[r2SCAN+rVV10] AbbA/AcB-stacked HfSSe over GaSe (Se, Hf and S planes from the bottom up), stacking listed bottom to top, anions in uppercase, layers strained to a common in-plane lattice constant (remark: not checked against measurements): energy with respect to the AbbA BaC stacking configuration = 61.94 meV per unit cell, d_int (distance between the layers' facing atomic planes) = 3.843 Å, dipole potential step (upper vacuum relative to lower vacuum) = -20.0 mV